orthorhombic ordered Mg₀.₂₅Cd₀.₂₅Zn₀.₅O (space group Cmmm), nitrogen replacing oxygen (next to 2 Cd, 2 Mg and 2 Zn), 1 of 16 replaced | PBE0 (remark: doubtful) | computed widest gap near the Fermi level 1.987 eV
trigonal Hf₂Ni₄ZnIn (space group P3̄m1) | HSE | computed band gap 0.00 eV
orthorhombic Sr₂Pd₂Al (space group Fdd2), (100)-oriented surface, 5.1 Å thick film | GGA-PBEsol | surface energy 0.95 J/m2
TaRu5Al4 (space group P-1), neutral Al vacancy (site 1 of 2), 30-atom cell, from the pure elements | HSE (remark: doubtful: it includes the strain energy of another functional's geometry) | formation energy 5.83 eV
cubic Rb₂AgCoCl₆ (space group Fm3̄m), neutral silver vacancy, periodic cell with 40 atoms | HSE | computed widest gap near the Fermi level 0.506 eV
monoclinic ordered Sn₀.₂₅Ge₀.₇₅S₀.₂₅Te₀.₂₅Se₀.₅ (space group Pm) | AM05 | volume 24.4 Å³/atom
monoclinic ZnGa₂PoTe₃ (space group Cm) | r²SCAN | computed band gap 0.67 eV
tetragonal Mo₄AlS₈ (space group I4̄m2), (001)-oriented surface, 9.7 Å thick film | HSE | ionization energy 5.65 eV
monoclinic Ru₄Ir₃RhCo₆ (space group Pm) | GGA-PBEsol | mean distance from Rh to its 12 nearest neighbours 2.607 Å | mean distance from Ir to its 12 nearest neighbours 2.622 Å
monoclinic Ti₇Mn₂ (space group C2/m) | r²SCAN | density of states within about 0.2 eV of the Fermi level 0.906 states/eV per atom
tetragonal ScNb₂Si₂ (space group P4/mbm), (100)-oriented surface, 17.1 Å thick film | r2SCAN+D3(BJ)-ATM | computed band gap 0.00 eV
Ga2Al2NP3 (space group P3m1), (11-20) surface, 3.7 Å film | SCAN+rVV10 (remark: doubtful: it includes the strain energy of another functional's geometry) | surface energy 0.56 J/m2
monoclinic TiSn₂TaS₈ (space group P2/m) | rVV10 | density of states within about 0.4 eV of the Fermi level 0.286 states/eV per atom | shear modulus (Hill average) 21.28 GPa | Young's modulus (Hill average) 53.68 GPa | Poisson's ratio (Hill average) 0.262
trigonal BaRhO₆I (space group P312) | SevenNet-l3i5 (machine-learned potential) | bulk modulus 88 GPa
Sr2NiPt3Ge4 (space group P-4m2) | GGA-PBEsol | density of states within about 0.4 eV of the Fermi level 0.541 states/eV per atom
trigonal ordered Hf₀.₆₂₅Zr₀.₃₇₅C (space group P3m1), tungsten replacing zirconium (site 2 of 3), 1 of 9 replaced | HSE (remark: doubtful: it includes the strain energy of another functional's geometry) | substitution energy 2.27 eV